GaN (gallium nitride), Mg_Ga–Mg_Ga, charge -1, spin 1/2, about Cs symmetry, nucleus: Ga with 4 N at 1.92 to 1.97 Å, 4.53 Å from the atom with the most spin, mean of 2 alike by PBEsol on HSE06 geometries → e²qQ/h for ⁶⁹Ga -8.73 MHz, spin density integrated over the atom's Voronoi cell 0.001 electrons